Calculated properties

With r2SCAN+SOC, we obtain for a neutral vacancy on the Cu sublattice (V_Cu) (site 1 of 5) in ScZrCu10 in No. 47 (vs. pure elements, 24 atoms/cell) (remark: doubtful: it includes the strain energy of another functional's geometry) an energy of formation of 1.08 eV.

Calculations on a (11-20)-oriented surface of Ga3Al2N3P2 in No. 160 (5.1 Å slab) with PET-MAD-S 1.6 (machine-learned potential) yield a surface energy γ of 0.95 J m-2.

Calculations on Al substituting for Mg (site 2 of 2) in Ba5CaMg4 in P4/mmm (1 in 16) with DFT-r2SCAN yield a lattice parameter a of 4.333 angstrom, a cell parameter along the c axis of 23.46 angstrom, an average bond length at the dopant site (8 nearest neighbors) of 3.632 angstrom and an atomic volume change ΔΩ/Ω_0 of -0.929 %.

With TASK, we obtain for Al2PAs in C222 a computed width of the largest electronic gap close to E_F of 2.331 eV and a computed ε(lowest unoccupied) − ε(highest occupied) of 2.331 eV.

With DFT-PBEsol, we obtain for a Pt substitutional on Ni (Pt_Ni) (11-fold site) in Ni5Si2 in No. 10 (sublattice concentration 1/20) an average DOS within approximately ±0.4 eV of the Fermi level of 0.603 states/eV per atom.

With DFT-HSE06, we obtain for a (10-10)-oriented surface of Zr3PtCu2Al3 in No. 189 (22.7 Å slab) an average DOS within approximately ±0.2 eV of the Fermi level of 0.361 states/eV per atom.

Calculations on Fe2RhAu in P4/mmm with DFT-HSE06 (remark: doubtful: the cells may be in different spin or electronic states, so their differences needn't come from the stated change) yield an average DOS within approximately ±0.4 eV of the Fermi level of 0.422 states/eV per atom, a near-E_F spin polarization of -60.54 % and a maximum atom-resolved spin moment of 3.493 Bohr magnetons.

Calculations on a (010)-oriented surface of Mn2TiS4 in No. 8 (4.8 Å slab) with DFT-PBEsol yield a surface energy γ of 0.88 J m-2.

Calculations on a (11-20)-oriented surface of PtNi3 in No. 166 (3.9 Å slab) with PBEsol+SOC yield a surface energy γ of 2.38 J m-2.

Calculations on a Ge substitutional on P (Ge_P) (next to 1 Ga and 3 In) in In5Ga2P2As5 in No. 8 (sublattice concentration 1/6) with optPBE-vdW (remark: doubtful: it includes the strain energy of another functional's geometry) yield a ΔE_sub of 1.33 eV.

With SCAN, we obtain for a P substitutional on Se (P_Se) (site 2 of 5) in W4Se5Te3 in No. 8 (dopant: P, 20%) a computed width of the largest electronic gap close to E_F of 0.367 eV and a computed ε(lowest unoccupied) − ε(highest occupied) of 0.000 eV.

With WC, we obtain for the (110) surface of Mg3HfPd4 in P4/mmm (9.2 Å film) a work function of 3.78 eV.